Calculated properties

* α-PbO2-type GeO2 (Pbcn), -1.5% biaxial strain in the (001) plane: DFT (PBEsol) static dielectric constant 13.4; vs observed: unstrained GeO2 (phase not stated): static permittivity 7.44 (in the basal plane, 298 K, infrared)